Calculated properties

We ran DFT (LDA) on SiGe7 (space group P-43m, No. 215) (+1.6% biaxial strain in the (111) plane) and found that its ΔE vs. the undeformed cell is 6.231 meV per atom and its direction-averaged in-plane stress σip (positive for tension) is 2.811 GPa.
In the lab, MgSiO3 (enstatite, Pbca) shows a density of 3.194 g/cm³ (X-ray density). We ran DFT-PBEsol on MgSiO3 (space group Cm, No. 8) and found that its cell length a is 12.18 angstrom, its b-axis lattice constant is 2.813 angstrom, its c lattice constant is 5.988 angstrom, its density is 3.366 g cm⁻³, its mean distance to the closest neighbouring atom is 1.744 angstrom and its lattice parameter β (conventional cell) is 105.0 °.
We ran DFT-PBE on V2Se8I (space group I422) (+1.5% uniaxial strain along [110]) and found that its ΔE vs. the undeformed cell is 0.232 meV per atom and its uniaxial stress σ (positive in tension) is 0.247 GPa.
We ran CHGNet 0.3.0 (machine-learned potential) on HfNbV2O8 (space group P2/m) (+4.5% biaxial strain in the (001) plane, other dimensions held) and found that its ΔE vs. the undeformed cell is 58.63 meV per atom and its direction-averaged in-plane stress σip (positive for tension) is 16.85 GPa.
We ran HSE06@PBE on W4SeS7 (space group R3m) (-1% biaxial strain in the (0001) plane) and found that its calculated VBM–CBM gap is 1.41 eV.
We ran DFT-PBE on Ta3Co8Al (space group C2/m, No. 12) (at 3 GPa) and found that its DOS within ~0.4 eV of EF is 0.681 states/eV per atom.
When InGaAlP3 (space group Imm2, No. 44) is calculated with PW91, the harmonic mean of the directional hole effective masses is 0.224 m₀.
When SrZnO2 (space group P3m1) (at 0.5 GPa) is calculated with DFT (LDA) (remark: doubtful), the harmonic mean of the directional hole effective masses is 5.677 m₀.